DFT results

rock salt Ga0.75Sc0.25N with compensating vacancies on 2.08% of the cation sites and compensating vacancies on 2.08% of the N sites, zero stress, one Ga35Sc12N47 special quasirandom structure (SQS) by r²SCAN+rVV10 -> mean Ga charge state from Bader partitioning, positive for electron loss 1.70 e, mean Sc charge state from Bader partitioning, positive for electron loss 1.93 e, mean N charge state from Bader partitioning, positive for electron loss -1.75 e
B3-type GaN with B at 6.25% cation-site occupancy, zero stress, one Ga45B3N48 special quasirandom structure (SQS) by r²SCAN+rVV10 -> mean Ga charge state from Bader partitioning, positive for electron loss 1.65 e, mean B charge state from Bader partitioning, positive for electron loss 2.19 e, mean N charge state from Bader partitioning, positive for electron loss -1.69 e
Y-substituted wurtzite GaN (41.7% cation-site substitution), zero stress, one Ga28Y20N48 special quasirandom structure (SQS) by r²SCAN+rVV10 -> mean Ga charge state from Bader partitioning, positive for electron loss 1.60 e, mean Y charge state from Bader partitioning, positive for electron loss 1.97 e, mean N charge state from Bader partitioning, positive for electron loss -1.75 e
layered hexagonal (held flat) GaN with Y on 16.7% of the cation sites, clamped to the wurtzite phase's (0001) plane at -1% biaxial strain, one quasi-random Ga40Y8N48 cell by r²SCAN+rVV10 -> mean Ga charge state from Bader partitioning, positive for electron loss 1.65 e, mean Y charge state from Bader partitioning, positive for electron loss 2.00 e, mean N charge state from Bader partitioning, positive for electron loss -1.71 e
antipolar o-Hf0.5Zr0.5O2 (Pbca) with 12.5% Ga cation substitution compensated by 3.12% vacancies on the O sublattice, zero stress, one Hf14Zr14Ga4O62 special quasirandom structure (SQS) by r²SCAN+rVV10 -> mean Ga charge state from Bader partitioning, positive for electron loss 2.01 e, mean Hf charge state from Bader partitioning, positive for electron loss 2.72 e, mean Zr charge state from Bader partitioning, positive for electron loss 2.69 e, mean O charge state from Bader partitioning, positive for electron loss -1.35 e
cubic rocksalt (B1) Ga0.75Sc0.25N with 4.17% gadolinium substitution on the cation sublattice, zero stress, one Ga34Sc12Gd2N48 special quasirandom structure (SQS) by r²SCAN+rVV10 -> mean Ga charge state from Bader partitioning, positive for electron loss 1.70 e, mean Sc charge state from Bader partitioning, positive for electron loss 1.92 e, mean Gd charge state from Bader partitioning, positive for electron loss 1.92 e, mean N charge state from Bader partitioning, positive for electron loss -1.76 e
cubic rocksalt (B1) GaN with 4.17% boron substitution on the cation sublattice, zero stress, one Ga46B2N48 special quasirandom structure (SQS) by r²SCAN+rVV10 -> mean Ga charge state from Bader partitioning, positive for electron loss 1.75 e, mean B charge state from Bader partitioning, positive for electron loss 2.25 e, mean N charge state from Bader partitioning, positive for electron loss -1.77 e
B3-type Ga0.75Sc0.25N with Lu at 16.7% cation-site occupancy, zero stress, one Ga28Sc12Lu8N48 special quasirandom structure (SQS) by r²SCAN+rVV10 -> mean Ga charge state from Bader partitioning, positive for electron loss 1.61 e, mean Sc charge state from Bader partitioning, positive for electron loss 1.87 e, mean Lu charge state from Bader partitioning, positive for electron loss 1.91 e, mean N charge state from Bader partitioning, positive for electron loss -1.72 e
Zn-substituted wurtzite GaN, 6.25% on cation sites, with 2.08% of N sites vacant to compensate, zero stress, one Ga45Zn3N47 special quasirandom structure (SQS) by r²SCAN+rVV10 -> mean Ga charge state from Bader partitioning, positive for electron loss 1.66 e, mean Zn charge state from Bader partitioning, positive for electron loss 1.08 e, mean N charge state from Bader partitioning, positive for electron loss -1.66 e
wurtzite-type GaN with calcium substituted on 4.17% and hafnium on 4.17% of the cation sites, zero stress, one Ga44Ca2Hf2N48 special quasirandom structure (SQS) by r²SCAN+rVV10 -> mean Ga charge state from Bader partitioning, positive for electron loss 1.66 e, mean Ca charge state from Bader partitioning, positive for electron loss 1.45 e, mean Hf charge state from Bader partitioning, positive for electron loss 2.34 e, mean N charge state from Bader partitioning, positive for electron loss -1.68 e
layered h-GaN (constrained flat) with 12.5 cat.% Be and charge-compensating nitrogen vacancies (4.17% of N sites), zero stress, one Ga42Be6N46 special quasirandom structure (SQS) by r²SCAN+rVV10 -> mean Ga charge state from Bader partitioning, positive for electron loss 1.69 e, mean Be charge state from Bader partitioning, positive for electron loss 1.73 e, mean N charge state from Bader partitioning, positive for electron loss -1.77 e
wurtzite GaN doped with 50% Sc on the cation sites, with the dopants aligned in continuous columns along the c axis, Ga24Sc24N48 supercell, zero stress by r²SCAN+rVV10 -> mean Ga charge state from Bader partitioning, positive for electron loss 1.64 e, mean Sc charge state from Bader partitioning, positive for electron loss 1.89 e, mean N charge state from Bader partitioning, positive for electron loss -1.76 e
Sc-substituted wurtzite GaN (8.33% cation-site substitution), zero stress, one Ga44Sc4N48 special quasirandom structure (SQS) by r²SCAN+rVV10 -> mean Ga charge state from Bader partitioning, positive for electron loss 1.66 e, mean Sc charge state from Bader partitioning, positive for electron loss 1.90 e, mean N charge state from Bader partitioning, positive for electron loss -1.68 e
La-substituted wurtzite GaN (33.3% cation-site substitution), (0001) film, biaxial strain ε = 0%, one quasi-random cation arrangement in a Ga32La16N48 cell by r²SCAN+rVV10 -> mean Ga charge state from Bader partitioning, positive for electron loss 1.59 e, mean La charge state from Bader partitioning, positive for electron loss 1.83 e, mean N charge state from Bader partitioning, positive for electron loss -1.67 e
La-substituted wurtzite GaN (8.33% cation-site substitution), (0001) film, biaxial strain ε = 0%, one quasi-random cation arrangement in a Ga44La4N48 cell by r²SCAN+rVV10 -> mean Ga charge state from Bader partitioning, positive for electron loss 1.65 e, mean La charge state from Bader partitioning, positive for electron loss 1.85 e, mean N charge state from Bader partitioning, positive for electron loss -1.66 e
Zn+Si co-substituted rocksalt GaN (cation-site fractions: 16.7% Zn, 16.7% Si), zero stress, one Ga32Zn8Si8N48 special quasirandom structure (SQS) by r²SCAN+rVV10 -> mean Ga charge state from Bader partitioning, positive for electron loss 1.75 e, mean Si charge state from Bader partitioning, positive for electron loss 3.11 e, mean Zn charge state from Bader partitioning, positive for electron loss 1.22 e, mean N charge state from Bader partitioning, positive for electron loss -1.89 e
layered hexagonal (held flat) GaN with Sc on 33.3% of the cation sites, clamped to the wurtzite phase's (0001) plane at +3% biaxial strain, one quasi-random Ga32Sc16N48 cell by r²SCAN+rVV10 -> mean Ga charge state from Bader partitioning, positive for electron loss 1.68 e, mean Sc charge state from Bader partitioning, positive for electron loss 1.89 e, mean N charge state from Bader partitioning, positive for electron loss -1.75 e
zinc blende GaN with In on 41.7% of the cation sites, stress-free, one quasi-random Ga28In20N48 cell by r²SCAN+rVV10 -> mean Ga charge state from Bader partitioning, positive for electron loss 1.64 e, mean In charge state from Bader partitioning, positive for electron loss 1.54 e, mean N charge state from Bader partitioning, positive for electron loss -1.60 e
rock salt GaN with compensating vacancies on 2.08% of the cation sites and compensating vacancies on 2.08% of the N sites, stress-free, Ga47N47 cell by r²SCAN+rVV10 -> mean Ga charge state from Bader partitioning, positive for electron loss 1.75 e, mean N charge state from Bader partitioning, positive for electron loss -1.75 e
layered hexagonal (held flat) Ga0.75Sc0.25N with B on 4.17% of the cation sites, stress-free, one quasi-random Ga34Sc12B2N48 cell by r²SCAN+rVV10 -> mean Ga charge state from Bader partitioning, positive for electron loss 1.67 e, mean Sc charge state from Bader partitioning, positive for electron loss 1.90 e, mean B charge state from Bader partitioning, positive for electron loss 2.25 e, mean N charge state from Bader partitioning, positive for electron loss -1.75 e
vacancy-compensated Ga-doped Hf0.5Zr0.5O2 (monoclinic, P21/c) with 6.25% Ga on cation sites and 1.56% vacancies on O sites, in-plane lattice fixed to the polar phase's (111) plane at -2% biaxial strain, most stable orientation of this phase, one Hf15Zr15Ga2O63 special quasirandom structure by r²SCAN+rVV10 (remark: the monoclinic phase is strongly distorted) -> mean Ga charge state from Bader partitioning, positive for electron loss 2.00 e, mean Hf charge state from Bader partitioning, positive for electron loss 2.72 e, mean Zr charge state from Bader partitioning, positive for electron loss 2.69 e, mean O charge state from Bader partitioning, positive for electron loss -1.35 e
cubic rocksalt (B1) Ga0.75Sc0.25N with 12.5% lutetium substitution on the cation sublattice, zero stress, one Ga30Sc12Lu6N48 special quasirandom structure (SQS) by r²SCAN+rVV10 -> mean Ga charge state from Bader partitioning, positive for electron loss 1.68 e, mean Sc charge state from Bader partitioning, positive for electron loss 1.92 e, mean Lu charge state from Bader partitioning, positive for electron loss 1.97 e, mean N charge state from Bader partitioning, positive for electron loss -1.78 e
h-BN-like bulk GaN (layers kept flat) with 8.33% cation-site Mg and 8.33% anion-site O substitution, zero stress, one Ga44Mg4N44O4 special quasirandom structure (SQS) by r²SCAN+rVV10 -> mean Ga charge state from Bader partitioning, positive for electron loss 1.71 e, mean Mg charge state from Bader partitioning, positive for electron loss 1.72 e, mean N charge state from Bader partitioning, positive for electron loss -1.74 e, mean O charge state from Bader partitioning, positive for electron loss -1.46 e
vacancy-compensated Ga-doped ZrO2 (monoclinic, P21/c) with 6.25% Ga on cation sites and 1.56% vacancies on O sites, in-plane lattice fixed to the polar phase's (001) plane at +2% biaxial strain, most stable orientation of this phase, one Zr30Ga2O63 special quasirandom structure by r²SCAN+rVV10 -> mean Ga charge state from Bader partitioning, positive for electron loss 1.99 e, mean Zr charge state from Bader partitioning, positive for electron loss 2.68 e, mean O charge state from Bader partitioning, positive for electron loss -1.34 e
h-BN-like GaN with 33.3% In substitution on the cation sublattice, layers constrained to be planar, wz (0001) in-plane lattice, ε∥ = +1%, 1 SQS, Ga32In16N48 by r²SCAN+rVV10 -> mean Ga charge state from Bader partitioning, positive for electron loss 1.67 e, mean In charge state from Bader partitioning, positive for electron loss 1.63 e, mean N charge state from Bader partitioning, positive for electron loss -1.66 e
P21/c ZrO2 with 6.25% of the cations replaced by Ga and 6.25% by V, zero stress, one Zr28Ga2V2O64 special quasirandom structure (SQS) by r²SCAN+rVV10 -> mean Ga charge state from Bader partitioning, positive for electron loss 2.00 e, mean Zr charge state from Bader partitioning, positive for electron loss 2.68 e, mean V charge state from Bader partitioning, positive for electron loss 2.36 e, mean O charge state from Bader partitioning, positive for electron loss -1.31 e
Ga,Ta:Hf0.5Zr0.5O2, orthorhombic Pbcn, 3.12% Ga + 3.12% Ta on cation sites, zero stress, one Hf15Zr15GaTaO64 special quasirandom structure (SQS) by r²SCAN+rVV10 -> mean Ga charge state from Bader partitioning, positive for electron loss 2.04 e, mean Hf charge state from Bader partitioning, positive for electron loss 2.74 e, mean Zr charge state from Bader partitioning, positive for electron loss 2.70 e, mean Ta charge state from Bader partitioning, positive for electron loss 3.06 e, mean O charge state from Bader partitioning, positive for electron loss -1.35 e
Y-substituted wurtzite GaN (33.3% cation-site substitution), (0001) film, biaxial strain ε = -3%, one quasi-random cation arrangement in a Ga32Y16N48 cell by r²SCAN+rVV10 -> mean Ga charge state from Bader partitioning, positive for electron loss 1.62 e, mean Y charge state from Bader partitioning, positive for electron loss 1.96 e, mean N charge state from Bader partitioning, positive for electron loss -1.73 e
cubic rocksalt (B1) GaN with 8.33% erbium substitution on the cation sublattice, zero stress, one Ga44Er4N48 special quasirandom structure (SQS) by r²SCAN+rVV10 -> mean Ga charge state from Bader partitioning, positive for electron loss 1.73 e, mean Er charge state from Bader partitioning, positive for electron loss 1.97 e, mean N charge state from Bader partitioning, positive for electron loss -1.75 e
Zn/O co-substituted B1-GaN (Zn on 2.08% of cation sites, O on 2.08% of anion sites), zero stress, one Ga47ZnN47O special quasirandom structure (SQS) by r²SCAN+rVV10 -> mean Ga charge state from Bader partitioning, positive for electron loss 1.77 e, mean Zn charge state from Bader partitioning, positive for electron loss 1.22 e, mean N charge state from Bader partitioning, positive for electron loss -1.76 e, mean O charge state from Bader partitioning, positive for electron loss -1.40 e
wurtzite-type GaN with magnesium substituted on 8.33% and hafnium on 8.33% of the cation sites, (0001) film, biaxial strain ε = 0%, one quasi-random cation arrangement in a Ga40Mg4Hf4N48 cell by r²SCAN+rVV10 -> mean Ga charge state from Bader partitioning, positive for electron loss 1.66 e, mean Mg charge state from Bader partitioning, positive for electron loss 1.70 e, mean Hf charge state from Bader partitioning, positive for electron loss 2.33 e, mean N charge state from Bader partitioning, positive for electron loss -1.72 e
amorphous ternary Ga-Zn-O oxide, Ga:Zn = 1:1 by atom count by r²SCAN (remark: a learned potential made the glass) -> mean Bader partial charge of gallium 1.95 e, mean Bader partial charge of zinc 1.32 e, mean Bader partial charge of oxygen -1.31 e